compound & symmetry & theory & formation energy [eV per atom] \\
\hline
Ti8O13 & R-3 & r2SCAN & -3.2 \\
MgSc$_{15}$C$_8$ & P3m1, #156 & r2SCAN & -0.5 \\
MoSc$_7$Y$_8$O$_{24}$ & P$\bar{1}$, #2 & r2SCAN0 & -3.8 \\
Cu16Al16TeSe16S15 & C2 & r2SCANh & -0.9 \\